First-principles data

Ga2SnI6 (R3) by PBEsol+D3(BJ) => electron effective mass 0.64 m₀